First-principles data

Calculations on Al1 Mg2 Zn1 (Amm2) with r²SCAN yield a quadrupole coupling size (Al) of 7.31 MHz and a highest NQR line (Al) of 2.16 MHz.
Calculations on Bi2 Mg6 Pd1 (P-62m) with r²SCAN yield a permittivity at 633 nm (ε1) of 4.1 and a permittivity at 633 nm (ε2) of 24.
With r2SCAN shifted to the HSE06 gap, we obtain for Lu1 O6 Sb1 Sr2 (R-3) a refractive index at 589 nm (across c) of 1.92 and a refractive index at 589 nm (along c) of 1.90.
With r²SCAN, we obtain for Bi2 Sb1 Sc6 Se3 (C2/m) a nearest neighbours (Sc–Se) of 2.75 Å, a nearest neighbours (Sc–Sb) of 2.90 Å and a nearest neighbours (Sc–Bi) of 2.95 Å.
Calculations on TiCoCu (Cmcm) with r²SCAN yield an elastic constant (C11) of 231 GPa, an elastic constant (C12) of 139 GPa, an elastic constant (C13) of 123 GPa, an elastic constant (C22) of 274 GPa, an elastic constant (C23) of 84.9 GPa and an elastic constant (C33) of 237 GPa.
Calculations on Ag3 Au7 Zn2 (P2/m) with r²SCAN yield an electrons per atom (filled shells, Ag 4d) of 9.9, a band centre from the Fermi level (filled shells, Ag 4d) of -4.60 eV, an electrons per atom (filled shells, Au 5d) of 9.8, a band centre from the Fermi level (filled shells, Au 5d) of -4.39 eV, an electrons per atom (filled shells, Zn 3d) of 10 and a band centre from the Fermi level (filled shells, Zn 3d) of -7.72 eV.
With r²SCAN, we obtain for Cu3 Y3 Zn8 (Immm) an interband ε2 (0.5 eV) of 90, an interband ε2 (0.75 eV) of 67, an interband ε2 (1 eV) of 47, an interband ε2 (1.25 eV) of 37, an interband ε2 (1.5 eV) of 27 and an interband ε2 (2 eV) of 16.
Calculations on Cu1 Sc1 Se2 (Pnma) with r2SCAN shifted to the HSE06 gap yield a refractive index at long wavelengths of 3.01, an electronic permittivity of 9.05, a refractive index at 589 nm of 3.74, a birefringence at long wavelengths of 0.146, a birefringence at 589 nm of 0.317 and an onset of direct absorption at 1 per μm of 2.13 eV.
Calculations on MnRh14Cu (P4/mmm) with r²SCAN yield a volume of 13.6 Å³/atom.
Calculations on Mg4PdAu3 (R-3m) with r²SCAN yield a colour CIELAB (L*) of 93, a colour CIELAB (a*) of -2, a colour CIELAB (b*) of 3 and a colour CIELAB (C*) of 4.
Calculations on Y3AgO6 (P-1) with HSE yield a theoretical least direct gap of 2.62 eV and a theoretical band gap with spin-orbit coupling of 2.47 eV.
With r²SCAN, we obtain for Ni3 Ti1 Zn2 (P4/mmm) a reflectance (450 nm) of 48 %, a reflectance (550 nm) of 52 %, a reflectance (633 nm) of 59 % and a reflectance (650 nm) of 61 %.